First-principles data

HISS run on a Si vacancy near the interface of HfO2/SiO2 on Si0.5Ge0.5(001) strained to Si, 7.4 Å into the Si0.5Ge0.5 from interface 1, the upper (001) face of Si0.5Ge0.5 against SiO2, at a site bonded to 4 Si (remark: one site in one model; the defect moves or rebonds away from this site; its rebonding leaves an atom further out short of a bond; not converged with the cell's size; the same calculation in HSE06 missed its lab check) finished: transition level above valence band of Si0.5Ge0.5 (+1/-2) = 0.41 eV
HISS run on regular Si-Si bond near the SiO2/strained-Si0.5Ge0.5(001) interface (lattice-matched in plane to Si), 1.5 Å into the Si0.5Ge0.5 from interface 1, at a site bonded to 1 Ge + 1 O + 2 Si (remark: one site in one model; one charge is only metastable; the same calculation in HSE06 missed its lab check) finished: transition level above valence band of Si0.5Ge0.5 (+2/0) = -1.04 eV, transition level above valence band of Si0.5Ge0.5 (0/-1) = 1.23 eV
DFT-HSE06 run on a Si vacancy near the interface of pseudomorphic Si0.5Ge0.5 on Si(001), 4.8 Å into the Si from interface 1, at a site bonded to 4 Si (remark: one site in one model; one charge is only metastable; a nearby site is lower; a lower state of another sort isn't counted; this method missed its lab check) finished: transition level above valence band of Si0.5Ge0.5 (+2/+1) = -0.39 eV, transition level below conduction band of Si0.5Ge0.5 (+2/+1) = 1.12 eV, transition level above valence band of Si (+2/+1) = 0.13 eV, transition level below conduction band of Si (+2/+1) = 1.00 eV